DFT results

formula & symmetry & case & method & remark & result \\
\hline
SrYO & C2/m & (110) slab, thickness t = 7.8 Å & MACE-MPA-0 (machine-learned potential) & doubtful: the cells may differ in a second way, such as a distortion that only some of them made, so their differences needn't come from the stated change & surface formation energy 0.40 J m⁻² \\
HfSn$_4$S$_3$Se$_7$ & P3m1 & neutral hydrogen interstitial (H$_{\mathrm{i}}$), supercell of 45 atoms & r2SCAN+D3(BJ) & - & maximum host-atom displacement 0.337 Å \\
RbNaMg$_2$P$_2$ & P4mm & neutral vacancy on the sodium sublattice (VNa), supercell of 24 atoms & HSE06 & doubtful & net spin magnetisation per cell 1 μB \\
Zr$_2$B & R3m & (11-20) slab, thickness t = 9.5 Å & r²SCAN & - & nearest-neighbor distance averaged over all atoms 2.416 Å; distance between the top and bottom atomic planes of the slab 8.121 Å; smallest interatomic separation 1.796 Å \\
MoRu$_4$Al$_3$ & I4/mmm & (100) slab, thickness t = 6.4 Å & HISS & doubtful: it includes the strain energy of another functional's geometry & surface formation energy 3.06 J m⁻² \\
NbSn$_2$S$_6$ & - & aluminum dopant on a tin site (AlSn) in a sheet, substitution level 1/8 & HSEsol+SOC & - & N(E) within ~0.4 eV of E$_F$ 0.185 states/eV per atom \\
Co$_4$PdPt$_5$Ni$_2$ & P1 & - & PBEsol & - & formation enthalpy -0.02 eV/atom \\
ordered PdSe$_{0.5}$S$_{1.5}$ & Pc & 2D sheet, 1 ML & HSE06 & - & theoretical electronic band gap 1.75 eV \\
W2SeTe3 & Pmc21 & sheet, 2 layers & r2SCAN+rVV10 & doubtful & E$_{vac}$ − E$_{CBM}$ 3.56 eV \\
CaLaS2 & P4/mmm & (110) surface, 11.5 Å film & r²SCAN & - & nearest-neighbor distance averaged over all atoms 2.821 Å; distance between the top and bottom atomic planes of the slab 8.934 Å; smallest interatomic separation 2.755 Å \\
Cs$_2$BaCd$_2$Se$_4$ & C2/m & - & SevenNet-0+D3(BJ) (machine-learned potential) & - & bulk modulus B$_0$ 22 GPa \\
Cu$_2$ZnSnSe$_4$ & I-42m & germanium dopant on a selenium site (GeSe), substitution level 1/16 & PET-OMAD-S (machine-learned potential) & - & substitutional energy 1.83 eV \\
MgZr$_2$Ir$_3$ & P4/mmm & platinum dopant on an iridium site (PtIr) (next to 6 Ir, 4 Mg and 4 Zr), substitution level 1/12 & r2SCAN+rVV10 & - & substitutional energy -0.30 eV \\
Y$_2$Sc$_3$GaN$_6$ & C2/m & (100) slab, thickness t = 13.7 Å & HISS & - & ionisation energy 3.76 eV \\
Sr$_2$TeSeV$_4$O$_{16}$ & C2/m & - & HSE06 & - & theoretical electronic band gap 2.43 eV \\
In2Ga2PAs3 & Pm & Sb substituting for P, 1 in 4 & DD-r2SCANH & - & theoretical largest eigenvalue gap in the neighborhood of the Fermi level 0.866 eV; theoretical ε(lowest unoccupied) − ε(highest occupied) 0.866 eV \\
Sr4HgSn2 & R-3m & Sb substituting for Sn, 1 in 8 & MS1 & - & maximum local spin moment 0.021 μB \\
Rb$_2$Ni$_3$S$_4$ & Fmmm & (110) slab, thickness t = 7.5 Å & r²SCAN & - & work function φ 3.84 eV \\
AlGeTe3 & P-31m & - & PBEsol+D3(BJ) & - & electron effective mass m* 0.11 m₀ \\
SnGeSeTe & Cm & antimony dopant on a selenium site (SbSe), substitution level 1/9 & PBEsol & doubtful & substitutional energy 0.93 eV \\
Ca$_2$CoNaN & P4/mmm & - & HSE06 & - & volume per atom 19.4 Å³/atom \\
PdS & P4$_2$/mmc & (101) slab, thickness t = 12.1 Å & HISS & - & ionisation energy 6.50 eV \\
Pb$_4$S$_2$SeTe & C2/m & (100) slab, thickness t = 14.0 Å & LDA & - & theoretical E$_g$ (direct) 1.312 eV \\
NbMoHfTiO$_8$ & P2 & - & HSE06 & - & net magnetization 0.25 μB per atom \\
Hf$_3$RuCu$_2$ & P4/mmm & - & PBEsol & - & N(E) within ~0.2 eV of E$_F$ 0.970 states/eV per atom; arithmetic mean of the Voigt and Reuss shear moduli 55.33 GPa; modulus of elasticity (Hill average) 149.0 GPa; elastic stiffness constant C$_{11}$ 233.2 GPa; elastic stiffness constant C$_{12}$ 136.3 GPa; elastic stiffness constant C$_{13}$ 130.4 GPa \\
ScPtNiGa & P6$_3$mc & (10-10) slab, thickness t = 10.8 Å & HSE06 & - & theoretical electronic band gap 0.00 eV \\
Cd$_3$STe$_2$ & P3m1 & (11-20) slab, thickness t = 4.4 Å & r²SCAN & - & theoretical electronic band gap 2.44 eV \\
InAl5N5As & P3m1 & Sn substituting for In, 1 in 4 & HSE06 & - & substitutional energy 0.45 eV \\
Hf$_2$VC$_3$ & I4/mmm & - & LDA & - & N(E) within ~0.2 eV of E$_F$ 0.390 states/eV per atom \\
Hf$_2$PtS$_6$ & P-3m1 & phosphorus dopant on a sulfur site (PS) (site 3 of 3), substitution level 1/24 & r2SCAN+rVV10 & - & substitutional energy 2.96 eV \\
Rb$_2$PdCl$_4$F$_2$ & C2/m & cobalt dopant on a palladium site (CoPd), substitution level 1/4 & PBEsol & doubtful & theoretical largest eigenvalue gap in the neighborhood of the Fermi level 0.863 eV \\
MgCdZnS3 & Imm2 & (010) surface, 7.9 Å film & MS2 & - & E$_{vac}$ − E$_{CBM}$ 3.63 eV \\